We ran SevenNet-l3i5 (machine-learned potential) on ordered In0.5Al0.5P0.5Sb0.25As0.25 [#6] and found that its V/N is 26.5 A^3/atom.